Computed values

Be2OTe (space group P-4m2, tetragonal) / WC (remark: doubtful: it includes the strain energy of another functional's geometry) / mixing enthalpy with respect to F-43m BeTe and F-43m BeO: 654.1 meV atom⁻¹